First-principles data

Formula, Case, Theory, Result
bare (0001) surface of α-Al2O3, "ordered monolayer of the thiol C12H10S (R-SH → RS* + H*, R = biphenyl-4-yl, H* on a surface anion), areal density 5.11 nm⁻², 2-molecule supercell", rev-vdW-DF2, ⟨N_bonds⟩ (molecule–surface) 1 per molecule; mean bond length between adsorbate S and surface Al 2.23 Å
clean W(110), "ordered monolayer of the phosphonic acid C6H7O3P (R-PO(OH)2 → RPO3* + H2, R = phenyl), areal density 3.54 nm⁻², 1-molecule supercell", rev-vdW-DF2, ⟨N_bonds⟩ (molecule–surface) 3 per molecule; mean bond length between adsorbate O and surface W 2.07 Å